DFT results

- BaV4O9 (space group P2/c): r2SCAN+U density 4.79 g/cm³, energy above competing phases 7 meV/atom
- NiIr₃ (space group Pm3̄m): DFT-r2SCAN density 19.48 g/cm³, energy above competing phases 80 meV/atom, cohesive energy 6.44 eV/atom, states at Fermi level 0.90 per eV per atom
- CsCuSiS₄ (space group I4/mcm): DFT-r2SCAN density 2.64 g/cm³, energy above competing phases 38 meV/atom, cohesive energy 3.83 eV/atom
- Mg₂MnPd₃Te₃ (space group Imm2): DFT-r2SCAN density 6.98 g/cm³, energy above competing phases 70 meV/atom, cohesive energy 3.51 eV/atom, states at Fermi level 0.03 per eV per atom
- Ta2Ru4ZnSi (space group P4/mmm): r2SCAN+rVV10 density 12.63 g/cm³, energy above competing phases -101 meV/atom, cohesive energy 6.86 eV/atom
- PtTe (space group R3̄m): r2SCAN+D4 density 11.19 g/cm³, energy above competing phases 149 meV/atom, states at Fermi level 0.50 per eV per atom
- NaLiV2Mo2O12 (space group P1): r2SCAN+rVV10 density 4.15 g/cm³, cohesive energy 5.57 eV/atom
- Al₂SnO₅ (space group Cmcm): DFT-r2SCAN density 4.79 g/cm³, energy above competing phases 98 meV/atom, cohesive energy 5.75 eV/atom